Simulation summary

* TiIrZnAl (F-43m), -1% uniaxial strain along [111]: MS0 atomic volume 14.2 A^3/atom
* Ca2MoCuN2 (Pmmm): HSE06 (remark: doubtful: it includes the strain energy of another functional's geometry) ΔEf -0.24 eV per atom
* ordered NiGa0.5Al0.5 (Fm-3m): SOGGA (remark: without LO-TO splitting) ω_max(Γ) 321 cm^-1
* ordered Ga0.2Al0.8N (I4/m): AK13 hole conductivity effective mass (directional harmonic mean) 0.628 m0
* Ti3InB4 (Pmmm): PBEsol resistivity ρ at 300 K 25.2 μΩ-cm
* KNaLi2Be4Sb4 (C2/m): HSE06 calculated VBM–CBM gap 1.25 eV
* CsKHgO2 (I4mm): B3LYP calculated direct gap Eg,dir 3.843 eV
* Mo4Al (I4/m): HSE06 calculated VBM–CBM gap 0.00 eV